- SrSnF6 (R-3, No. 148): r2SCAN volume 19.8 Å³ per atom
- Hg3S2 (C2/m, No. 12): HSE06+D3 volume 24.0 Å³ per atom